[revTPSS] Fe1 Ni3 in R-3m, #166: net moment = 1.13 μB per atom [measured: Fe1 Ni3 (Cu3Au type, Pm-3m): saturation moment per atom = 1.2 μB (ordered, approximate)]
[DFT (r2SCAN)] Co1 O4 Pd1 Rb3 in Cmcm, #63: net moment = 0.00 μB per atom
[hybrid DFT (HSE06)] Br4 Cs1 Fe1 in P4/mmm, #123: net moment = 0.00 μB per atom
[PBE+U] Cr1 Na4 Ni3 O8 in R-3m, #166: net moment = 0.38 μB per atom
[optB88-vdW] IrCo in Pm: net moment = 0.79 μB per atom
[DFT (LDA)] Fe3NiB2 in Cmcm, +2% biaxial strain in the (001) plane: net moment = 1.08 μB per atom
[LDA (VWN)] S4 Sn1 V1, 2D form: net moment = 0.06 μB per atom
[DFT (r2SCAN)] Mn3 O7 Sn1 in P2₁/m, #11: net moment = 0.92 μB per atom
[DFT (PBE)] manganese iodide (MnI₂) in C2/m, #12, +1.6% strain along the [010] axis, no transverse cell relaxation: net moment = 0.00 μB per atom
[revTPSS] NaBiRu2O6 in P4mm (remark: doubtful): net moment = 0.08 μB per atom
[PW91] infinite-layer CaCoO₂ in P4/mmm, #123, uniaxially strained by -2% along [100]: net moment = 0.44 μB per atom
[DFT (PBEsol)] Co7 Ir3 in P3m1, #156 (remark: doubtful: the run may have ended in a false, metastable or unconverged electronic or spin state): net moment = 1.00 μB per atom
[DFT (PBEsol)] Hf1 O4 V1 in P-42₁m, #113, biaxial ε∥ = -2%, (001) plane: net moment = 0.17 μB per atom
[DFT (r2SCAN)] Ca1 Ni1 O10 V3 in P-1, #2: net moment = 0.20 μB per atom
[DFT (PBEsol)] ordered FeSn₀.₅Si₀.₅ in P-6m2, #187: net moment = 0.66 μB per atom
[PW91] Fe7 Pd6 Pt1 in P4/mmm, #123: net moment = 1.66 μB per atom